{"formula": "triclinic WMg2AgO6", "sg": "#1", "xc": "r2SCAN", "magnitude of the Ag spin magnetic moment with spin-orbit coupling [μB]": 0.40, "net spin magnetisation including spin-orbit coupling [μB per formula unit]": 0.99}
{"formula": "L12 Pt3Cr", "xc": "r2SCAN", "magnitude of the Cr spin magnetic moment with spin-orbit coupling [μB]": 3.14}
{"formula": "KPbMgCl6", "sg": "P-31c", "xc": "r2SCAN+rVV10", "magnitude of the Pb spin magnetic moment with spin-orbit coupling [μB]": 0.19}
{"formula": "Sc2CoIr", "sg": "P4/mmm", "xc": "r2SCAN", "magnitude of the Co spin magnetic moment with spin-orbit coupling [μB]": 1.32}
{"formula": "TlCrMo2O8", "sg": "Pnma", "xc": "r2SCAN+U", "magnitude of the Cr spin magnetic moment with spin-orbit coupling [μB]": 2.36}
{"formula": "tetragonal NpSrNa2F8", "sg": "#119", "xc": "r2SCAN", "magnitude of the Np spin magnetic moment with spin-orbit coupling [μB]": 2.52, "net spin magnetisation including spin-orbit coupling [μB per formula unit]": 2.88}
{"formula": "BaCoPuO6", "sg": "P-31c", "xc": "r2SCAN+U", "magnitude of the Pu spin magnetic moment with spin-orbit coupling [μB]": 1.09, "net spin magnetisation including spin-orbit coupling [μB per formula unit]": 0.96}
{"formula": "tetragonal PuYBa2O6", "sg": "#87", "xc": "r2SCAN+U", "magnitude of the Pu spin magnetic moment with spin-orbit coupling [μB]": 2.59}
{"formula": "trigonal ZrPaI6", "sg": "#162", "xc": "r2SCAN+rVV10", "magnitude of the Pa spin magnetic moment with spin-orbit coupling [μB]": 1.17}
{"formula": "tetragonal PtPdCoV", "sg": "#119", "xc": "r2SCAN", "magnitude of the V spin magnetic moment with spin-orbit coupling [μB]": 1.48, "magnitude of the Co spin magnetic moment with spin-orbit coupling [μB]": 1.88, "net spin magnetisation including spin-orbit coupling [μB per formula unit]": 0.30}
{"formula": "monoclinic CrIn3Tl3Br8", "sg": "#12", "xc": "r2SCAN+U+rVV10", "magnitude of the Cr spin magnetic moment with spin-orbit coupling [μB]": 3.60}
{"formula": "monoclinic PuCuCs2Br6", "sg": "#12", "xc": "r2SCAN+U", "magnitude of the Pu spin magnetic moment with spin-orbit coupling [μB]": 4.64, "net spin magnetisation including spin-orbit coupling [μB per formula unit]": 4.86}
{"formula": "tetragonal Ga4Ir3MnCa2", "sg": "#115", "xc": "r2SCAN", "magnitude of the Mn spin magnetic moment with spin-orbit coupling [μB]": 3.79}
{"formula": "monoclinic NbFeTe3", "sg": "#11", "xc": "r2SCAN+rVV10", "magnitude of the Fe spin magnetic moment with spin-orbit coupling [μB]": 2.85, "magnitude of the Nb spin magnetic moment with spin-orbit coupling [μB]": 0.47}
{"formula": "monoclinic NpBa2CsI8", "sg": "#10", "xc": "r2SCAN+U", "magnitude of the Np spin magnetic moment with spin-orbit coupling [μB]": 3.74, "net spin magnetisation including spin-orbit coupling [μB per formula unit]": 3.89}
{"formula": "monoclinic NiZr2Sb", "sg": "#11", "xc": "r2SCAN", "magnitude of the Ni spin magnetic moment with spin-orbit coupling [μB]": 0.17}
{"formula": "La3Cr4AmO12", "sg": "Pm", "xc": "r2SCAN+U", "magnitude of the Cr spin magnetic moment with spin-orbit coupling [μB]": 2.36, "magnitude of the Am spin magnetic moment with spin-orbit coupling [μB]": 5.27, "net spin magnetisation including spin-orbit coupling [μB per formula unit]": 5.83}
{"formula": "trigonal MoNaTeO6", "sg": "#163", "xc": "r2SCAN", "magnitude of the Mo spin magnetic moment with spin-orbit coupling [μB]": 0.42}
{"formula": "hexagonal MnK6Te4", "sg": "#186", "xc": "r2SCAN+rVV10", "magnitude of the Mn spin magnetic moment with spin-orbit coupling [μB]": 4.39}
{"formula": "orthorhombic gadolinium tungstate", "sg": "#32", "xc": "r2SCAN", "magnitude of the Gd spin magnetic moment with spin-orbit coupling [μB]": 6.83}
{"formula": "cubic Pu2AgS4", "sg": "#227", "xc": "r2SCAN+rVV10", "magnitude of the Pu spin magnetic moment with spin-orbit coupling [μB]": 4.18, "net spin magnetisation including spin-orbit coupling [μB per formula unit]": 8.69}
{"formula": "tetragonal PaMn2BiO8", "sg": "#119", "xc": "r2SCAN+U", "magnitude of the Mn spin magnetic moment with spin-orbit coupling [μB]": 2.43}
{"formula": "trigonal HfNiTeO6", "sg": "#163", "xc": "r2SCAN+U", "magnitude of the Ni spin magnetic moment with spin-orbit coupling [μB]": 1.76}
{"formula": "double perovskite WCoBa2O6", "xc": "r2SCAN+U", "magnitude of the Co spin magnetic moment with spin-orbit coupling [μB]": 2.65}
{"formula": "monoclinic NpBiF", "sg": "#12", "xc": "r2SCAN", "magnitude of the Np spin magnetic moment with spin-orbit coupling [μB]": 3.39}
{"formula": "monoclinic Pu2BaLiBr8", "sg": "#10", "xc": "r2SCAN+rVV10", "magnitude of the Pu spin magnetic moment with spin-orbit coupling [μB]": 5.04, "net spin magnetisation including spin-orbit coupling [μB per formula unit]": 10.73}
{"formula": "cubic PtCoMo3N", "sg": "#198", "xc": "r2SCAN", "magnitude of the Co spin magnetic moment with spin-orbit coupling [μB]": 1.70, "net spin magnetisation including spin-orbit coupling [μB per formula unit]": 1.48}
{"formula": "tetragonal V4PuN4", "sg": "#87", "xc": "r2SCAN", "magnitude of the Pu spin magnetic moment with spin-orbit coupling [μB]": 4.03}
{"formula": "tetragonal Pt2Ni9Sb", "sg": "#123", "xc": "r2SCAN", "magnitude of the Pt spin magnetic moment with spin-orbit coupling [μB]": 0.29, "net spin magnetisation including spin-orbit coupling [μB per formula unit]": 5.76}
{"formula": "rhombohedral UAc2RbS6", "sg": "#146", "xc": "r2SCAN+rVV10", "magnitude of the U spin magnetic moment with spin-orbit coupling [μB]": 1.08, "net spin magnetisation including spin-orbit coupling [μB per formula unit]": 0.93}
{"formula": "trigonal TaCu2F8", "sg": "#164", "xc": "r2SCAN", "magnitude of the Cu spin magnetic moment with spin-orbit coupling [μB]": 0.41, "net spin magnetisation including spin-orbit coupling [μB per formula unit]": 0.99}
{"formula": "triclinic copper(II) tantalate", "sg": "#2", "xc": "r2SCAN+U", "magnitude of the Cu spin magnetic moment with spin-orbit coupling [μB]": 0.73}